Computed values

non-crystalline InGaZnO4, H atom (neighbours Ga at 1.73 Å (which has 4 O), In at 2.05 Å (4 O); nearest O at 2.45 and 2.50 Å) at an O vacancy holding one H (charge 0; as H on metal; the missing O was bonded to 1 In, 1 Ga and 1 Zn; nearest metals Ga at 1.9 Å, Zn at 1.9 Å, In at 2.5 Å, Ga at 2.6 Å and In at 2.9 Å)
functional: r²SCAN
remark: a learned potential made the glass; it may ionize in a larger cell; this form is never the stable one in HSE06
Ns↑ − Ns↓ in the atom's PAW sphere: 0.012 electrons